crystal & case & method & remark & result \\
\hline
(-111)-oriented monoclinic HfO2 after surface hydroxylation (2.3 × 10¹⁴ terminal and 2.3 × 10¹⁴ bridging OH groups/cm²) & O atom (in COS; bonded to C, and to Hf of the surface; accepting an H bond from O) of reacted COS (turned into CHO2S (with OH from the slab, on Hf)), coverage 0.76 per nm² & r²SCAN on r²SCAN+rVV10 geometries & other products may be lower & Bader charge on O in the ground state -1.26 e; Bader charge of O with the core hole (hole charge included) -0.74 e; adsorbate's uptake of Bader electrons in response to core ionisation (overstates the charge transfer) 0.32 \\
reaction Ru(C6H6)* → Ru(cyclo[CCHCHCHCHCH])* + H* on Ru(0001) & - & harmonic transition-state theory on optB88-vdW//rev-vdW-DF2 & the same calculation in rev-vdW-DF2 missed its lab check on barriers; an adsorbate's ring lies on the surface, and has nearly left its metal & lg(k_rev/s⁻¹) at 300 °C, site-normalised, unit coverages 2.5 \\